Computed values

With the Boltzmann equation for a metal (r2SCAN, scaled by Ziman's formula, with PBEsol's spin-orbit correction), we obtain for rhombohedral Sn$_{3}$Te$_{4}$ (tin telluride) (R$\bar{3}$m) (spin-orbit: if heavy) a ρ$_{ph}$(77 K) from Ziman's formula (r2SCAN, with any SOC correction) of 22.24 μΩ-cm.
Calculations on the (20$\bar{1}$) facet of monoclinic Cu$_{2}$Te$_{3}$ (copper telluride) (C2/m) with r2SCAN+rVV10 yield an E$_{surf}$ of 0.37 J/m^2.
Calculations on tetragonal Y$_{4}$ZrN$_{5}$ (yttrium zirconium nitride) (I4/mmm) with linear response in r2SCAN yield an electron-phonon coupling strength of 0.40.
With r2SCAN+rVV10, we obtain for tetragonal Ga$_{4}$SnAs$_{2}$Se (I$\bar{4}$2m) a r2SCAN phonon thermal conductivity in the a direction at 300 K from Boltzmann transport theory of 13.29 W/m·K, a component of the lattice thermal conductivity tensor along b at 300 K (DFT-r2SCAN, BTE) of 13.29 W/m·K, a κ$_{L}$ along c at 300 K (r2SCAN-BTE) of 9.73 W/m·K, a κ-weighted median phonon MFP (r2SCAN, BTE, 300 K) of 105.5 nm, an average lattice thermal conductivity κ$_{L}$ at 300 K without isotope scattering (Boltzmann transport equation, r2SCAN) of 12.36 W/m·K and a relative weight of four-phonon processes in the scattering of heat-conducting phonons at 300 K from r2SCAN with van der Waals interactions of 9.5 %.
Calculations on wurtz-kesterite Ag$_{2}$ZnSiS$_{4}$ with DFT-HSE06 yield a smallest HSE06 direct gap between the first and second conduction bands near the band edge (up to 5 eV) of 1.07 eV.
With DFT-r2SCAN, we obtain for cubic Mo$_{3}$Al$_{2}$C (molybdenum aluminum carbide) (P4$_{1}$32) a density ρ of 7.31 g/cm3, an E$_{hull}$ (compound itself excluded from the hull) of 60 meV per atom, a cohesion energy of 5.48 eV atom⁻¹ and a density of states at the Fermi level of 0.61 per eV per atom.
With anisotropic Eliashberg theory in r2SCAN, we obtain for Ti2AlC MAX phase (P63/mmc) a superconducting transition temperature from anisotropic Eliashberg theory in r2SCAN, including any correction for spin-orbit coupling of 0.0 K.
With DFT-HSE06, we obtain for Cs2Pd3Se4 (Fmmm) an average volume per atom of 30.3 Å^3/atom.
Calculations on tetragonal ScCu$_{2}$Si$_{2}$ (scandium copper silicide) (I4/mmm) with DFT-r2SCAN yield an average volume per atom of 14.5 Å^3/atom.
Calculations on tetragonal Ca$_{4}$Bi$_{2}$O (calcium bismuth oxide) (I4/mmm) (element: O) with a learned potential, harmonic, on a structure that the potential relaxed and DFT didn't yield a lowest Γ-point optical phonon frequency from a machine-learned potential (negative if imaginary) of 64 cm-1, a maximum phonon frequency at Γ from a machine-learned interatomic potential (no NAC) of 345 cm-1, a MLIP-predicted frequency of the softest cell-doubling mode (negative for an unstable mode) of 33 cm-1, an imaginary soft-mode frequency from an ML potential (most negative value, 0 if none) of 0 cm-1, a highest phonon frequency from a machine-learned interatomic potential of 415 cm-1 and a MLIP-predicted mean phonon wavenumber of 166 cm-1.
Calculations on orthorhombic BaGa$_{2}$O$_{3}$S (Imm2) with Boltzmann equation in r2SCAN yield a relative coherence contribution to the lattice thermal conductivity at 300 K (BTE, r2SCAN) of 20.09 %, a lattice thermal conductivity anisotropy κ$_{max}$/κ$_{min}$ at 300 K (r2SCAN) of 1.68, a smallest principal value of the lattice thermal conductivity tensor at 300 K calculated with the r²SCAN functional of 1.26 W/m·K, a mean relative phonon linewidth at 300 K (r2SCAN) of 4.3 % and an average κ$_{L}$ at 300 K (BTE, r2SCAN) of 1.67 W/m·K.
With phonons at Γ and the response to a field (r2SCAN), we obtain for chalcopyrite AgAlS$_{2}$ (I$\bar{4}$2d) an AMSET input static dielectric constant ε$_{0}$ of 7.6 and an effective POP energy of 42 meV.
Calculations on rhombohedral AlSiTe(0001) (R$\bar{3}$m) with DFT-r2SCAN yield an E$_{surf}$ of 0.03 J/m^2.
With Boltzmann equation in r2SCAN, with Se's mass set to 127.6, we obtain for rhombohedral Ca$_{3}$SnSe$_{4}$ (calcium tin selenide) (R$\bar{3}$m) (temperature: 300, mass of: Se, mass: 127.6) a coherence fraction κ$_{C}$/(κ$_{P}$ + κ$_{C}$) at 300 K from r2SCAN BTE calculations with one element's mass modified of 16.32 %, a relative weight of four-phonon processes in the scattering of heat-conducting phonons at 300 K after changing the mass of one atomic species (r2SCAN Boltzmann transport) of 14.5 %, a mean free path Λ$_{50}$ at which the normalized cumulative κ$_{lat}$ reaches 0.5 (r²SCAN BTE, one element's mass modified, T = 300 K) of 19.5 nm, a κ$_{L}$ along a at 300 K (BTE, r2SCAN, one element's mass modified) of 1.57 W/m·K, a b-axis lattice thermal conductivity at 300 K (BTE, r2SCAN) with the atomic mass of one element changed of 1.57 W/m·K and a c-axis lattice thermal conductivity at 300 K from the Boltzmann transport equation in r2SCAN with the atomic mass of one element altered of 1.38 W/m·K.
With DFT-r2SCAN, we obtain for the (041) facet of orthorhombic Hf$_{2}$ZnC (hafnium zinc carbide) (Cmcm) a work function Φ of 4.03 eV.
Calculations on monoclinic LiAg$_{6}$Cd intermetallic (C2/m) with r2SCAN, with independent particles yield an extinction coefficient κ of the film at a wavelength of 193 nm of 1.22, a thin-film refractive index (n) at λ = 193 nm of 0.91 and a thickness giving an optical density (OD) of 3 at a wavelength of 193 nm of 92 nm.
Calculations on beta-Sr$_{2}$SiO$_{4}$ with DFT-r2SCAN yield an optical permittivity ε$_{opt}$ of 3.07, a lowest optical phonon frequency at Γ of 71 cm-1, a frequency of the highest optical mode at the Γ point (LO–TO splitting included) of 1024 cm-1 and a mean polar phonon frequency of 153 cm-1.
With at 0 K, r2SCAN, we obtain for orthorhombic Li$_{2}$PbMgO$_{4}$ (lithium lead magnesium oxide) (Pmn2$_{1}$) a largest linear electro-optic coefficient at constant strain of 3.55 pm/V, a maximum clamped n³r/ε (ε along the applied field) of 3.14 pm/V and a clamped n³r along the optimal direction of 27.1 pm/V.
Calculations on the (11$\bar{2}$3) facet of hexagonal Hf$_{2}$Ta$_{2}$Al$_{3}$ intermetallic (P6/mmm) with DFT-r2SCAN yield a work function Φ of 3.95 eV.
Calculations on chalcopyrite In$_{0.5}$Ga$_{0.5}$P(110) with DFT-r2SCAN yield an E$_{surf}$ of 0.79 J/m^2.
Calculations on BiIn3Te2 (I4/mmm) with Boltzmann equation in r2SCAN+rVV10 yield a relative coherence contribution to the lattice thermal conductivity at 300 K (BTE, r2SCAN) of 6.37 % and a r2SCAN+vdW average phonon linewidth-to-frequency ratio at 300 K of 3.7 %.
With DFT-r2SCAN, we obtain for orthorhombic Nb$_{7}$Mo$_{2}$ intermetallic (Immm) a magnetic moment per atom of 0.00 μB/atom.
With r2SCAN+rVV10, we obtain for rhombohedral Sc$_{3}$SbTe$_{2}$ (R$\bar{3}$m) a compression modulus of 71 GPa.
With DFT-r2SCAN, we obtain for orthorhombic TcNi$_{2}$ intermetallic (Immm) a ΔE$_{f}$ of 0.02 eV atom⁻¹.